DFT results

| formula | functional | remark | Cl–V pair migration energy along [1-10] (Cu sites) [eV] | Cl–V pair migration energy along [22-1] (Cu sites) [eV] | migration energy of the Cl interstitial or interstitialcy along [1-10] [eV] |
|---|---|---|---|---|---|
| Cl diffusion along the Σ9 (114)[1-10] symmetric tilt grain boundary in fcc Cu | DFT-PBEsol | the same calculation in r2SCAN missed its lab check | 0.79 | 1.15 | 0.74 |